First-principles data

NiCp2 adsorbed on Ni/Si-terminated NiSi(010) (axes b < a < c) / rev-vdW-DF2 (remark: this method missed its lab check on binding energies) / ΔG$_{ads}$ (harmonic approximation, 200 °C, 10 Pa): -0.63 eV / ΔG$_{ads}$ (harmonic approximation, 300 °C, 10 Pa): -0.33 eV / ΔG$_{ads}$ (harmonic approximation, 400 °C, 10 Pa): -0.03 eV
Cu(111) with adsorbed NO / RPBE//rev-vdW-DF2 (remark: the same calculation in rev-vdW-DF2 missed its lab check on binding energies) / ΔG$_{ads}$ (harmonic approximation, 200 °C, 10 Pa): 0.53 eV / ΔG$_{ads}$ (harmonic approximation, 300 °C, 10 Pa): 0.77 eV / ΔG$_{ads}$ (harmonic approximation, 400 °C, 10 Pa): 1.01 eV
SiH$_3$OH on Si-terminated Mo$_5$Si$_3$(110) / rev-vdW-DF2 (remark: this method missed its lab check on binding energies) / ΔG$_{ads}$ (harmonic approximation, 200 °C, 10 Pa): -0.11 eV / ΔG$_{ads}$ (harmonic approximation, 300 °C, 10 Pa): 0.14 eV / ΔG$_{ads}$ (harmonic approximation, 400 °C, 10 Pa): 0.40 eV
CH$_3$C(CH$_2$)CH$_3$ adsorbed on (10$\bar{1}$1)-oriented ε-TaN terminated by nitrogen atoms / r²SCAN+rVV10//rev-vdW-DF2 (remark: the same calculation in rev-vdW-DF2 missed its lab check on binding energies) / ΔG$_{ads}$ (harmonic approximation, 200 °C, 10 Pa): -0.87 eV / ΔG$_{ads}$ (harmonic approximation, 300 °C, 10 Pa): -0.59 eV / ΔG$_{ads}$ (harmonic approximation, 400 °C, 10 Pa): -0.31 eV
HI adsorbed on Al/Ir-terminated IrAl(110) / optB88-vdW//rev-vdW-DF2 (remark: the same calculation in rev-vdW-DF2 missed its lab check on binding energies) / ΔG$_{ads}$ (harmonic approximation, 200 °C, 10 Pa): 0.49 eV / ΔG$_{ads}$ (harmonic approximation, 300 °C, 10 Pa): 0.71 eV / ΔG$_{ads}$ (harmonic approximation, 400 °C, 10 Pa): 0.92 eV
Mo(110) with adsorbed Mo(CH$_2$CHCHCH$_2$)$_3$ / RPBE//rev-vdW-DF2 (remark: the same calculation in rev-vdW-DF2 missed its lab check on binding energies; some starts fell apart, so it may be short-lived) / ΔG$_{ads}$ (harmonic approximation, 200 °C, 10 Pa): -1.91 eV / ΔG$_{ads}$ (harmonic approximation, 300 °C, 10 Pa): -1.60 eV / ΔG$_{ads}$ (harmonic approximation, 400 °C, 10 Pa): -1.30 eV
SiF$_2$ on Co/Si-terminated CoSi$_2$(110) / r²SCAN+rVV10//rev-vdW-DF2 (remark: the same calculation in rev-vdW-DF2 missed its lab check on binding energies) / ΔG$_{ads}$ (harmonic approximation, 200 °C, 10 Pa): -1.16 eV / ΔG$_{ads}$ (harmonic approximation, 300 °C, 10 Pa): -0.91 eV / ΔG$_{ads}$ (harmonic approximation, 400 °C, 10 Pa): -0.66 eV
TiI3(ads) on Si-terminated TiSi2(111), C54 phase / RPBE//rev-vdW-DF2 (remark: the same calculation in rev-vdW-DF2 missed its lab check on binding energies) / ΔG$_{ads}$ (harmonic approximation, 200 °C, 10 Pa): 0.12 eV / ΔG$_{ads}$ (harmonic approximation, 300 °C, 10 Pa): 0.39 eV / ΔG$_{ads}$ (harmonic approximation, 400 °C, 10 Pa): 0.67 eV